Computed values

DFT (PBEsol) run on MgZn2O3 (P3m1, #156), Y substitutional on Mg (Y_Mg) (site 1 of 2), sublattice concentration 1/6 finished: ΔE_sub = -0.6 eV
DFT (PBE) run on HfWO4(001) slab (P21, #4), 5.2-Å-thick slab finished: surface energy per unit area = 2.0 J m-2
r2SCAN meta-GGA run on Hf2Zr4Ni3Pt3Ge6 (P-4m2) finished: hole effective mass (harmonic mean over directions) = 0.466 m_0, mixing energy relative to Zr2NiPtGe2 and Hf2NiPtGe2 in the P-4m2 structure = 0.048 meV atom⁻¹
PET-MAD-S 1.6+D3(BJ) (machine-learned potential) run on AlBN2 (P3m1), (11-20) surface, 8.6 Å film finished: surface energy per unit area = 1.3 J m-2
SCAN run on SnMoS4, Ta substitutional on Mo (Ta_Mo) in a sheet, with 25% tantalum finished: electron work function = 6.1 eV
DFT-LDA run on demicheleite-(Cl) (BiSCl) (Pnma), neutral S interstitial, 24-atom cell, from the pure elements (remark: doubtful: it includes the strain energy of another functional's geometry) finished: E_f = 1.1 eV
DFT (PBEsol) run on CdAs (Pbca, #61) (remark: doubtful: the gap is so narrow that the bands may be crossed or inverted) finished: calculated smallest direct gap = 0.329 eV
HSE06 hybrid DFT run on low cristobalite (SiO2), (100) facet, 5.1-Å-thick slab finished: calculated electronic band gap = 7.4 eV [experiment: bulk SiO2 (quartz, P3121): band gap = 9.0 eV (approximate)]
r2SCAN meta-GGA run on InAl2SbAs2(100) slab (Imm2, #44), 10.5-Å-thick slab finished: surface energy per unit area = 0.6 J m-2
SevenNet-l3i5 (machine-learned potential) run on FeSi-type AuBe(001) slab, 7.0-Å-thick slab finished: surface energy per unit area = 0.8 J m-2
HSE03 run on ScAl2N3 (P-3m1), C substituting for N (next to 1 Al and 4 Sc), 1 in 18 (remark: doubtful) finished: net spin magnetization integrated over the cell = 1 μ_B
AM05 run on SnSi4C3Ge2 (Cm), P substituting for Ge (site 2 of 2), 1 in 6 (remark: doubtful: it includes the strain energy of another functional's geometry) finished: ΔE_sub = -0.8 eV
DFT (PBEsol) run on ThCo2Si2(100) slab (I4/mmm, #139), 6.0-Å-thick slab finished: DOS near E_F (about ±0.2 eV) = 0.864 states/eV per atom, maximum local spin moment = 0.000 μ_B
PET-OMat-S (machine-learned potential) run on TiCoSi(100) slab (Pnma, #62), 12.1-Å-thick slab finished: surface energy per unit area = 2.5 J m-2
PBE+D3 run on InGaPAs(010) slab (Cm, #8), 8.2-Å-thick slab finished: conduction band minimum below the vacuum level = 3.9 eV
DFT (PBEsol) run on ordered Sn0.5Ge0.5Se2, 2D form finished: ionization energy = 5.7 eV